First-principles data

Formula & Space group & Method & Lowest optical phonon frequency at Γ (imaginary shown as negative) [cm^-1] \\
\hline
AuSn$_{2}$Bi & #166 & PET-OMat-S (machine-learned potential) & 55.18 \\
Ge2SbS3 & P21/m & rVV10 & 36.09 \\
Co$_{4}$Pt$_{3}$Pd$_{2}$Ni & #123 & DFT (PBEsol) & 51.42 \\
Y$_{5}$Au$_{4}$Al & #123 & DFT (PBEsol) & 34.25 \\
Rb$_{2}$CaSn$_{2}$Se$_{4}$ & #12 & DFT (PBEsol) & 29.94 \\
ScZrRuCo & #216 & PET-OMat-S (machine-learned potential) & 171.2 \\
Nb$_{3}$MoAl$_{2}$C$_{2}$ & #156 & PET-OMat-S (machine-learned potential) & 77.15 \\
Ba$_{2}$SrCl$_{6}$ & #71 & PET-OMat-S (machine-learned potential) & 57.63 \\
Ti2CoCu & P4mm & DFT (PBEsol) & 169.3 \\
NbRh$_{2}$Al & #123 & DFT (PBEsol) & 134.7 \\
Fe$_{3}$Ni$_{2}$ & #53 & PET-OMat-S (machine-learned potential) & 47.29 \\
Na$_{2}$TcI$_{6}$ & #148 & rVV10 & 29.82 \\